Calculated properties

formula; symmetry; method; calculated band gap by G0W0, before the exciton [eV]
BiMgSbO6; P4_2nm; G₀W₀@r²SCAN, before the exciton; 2.17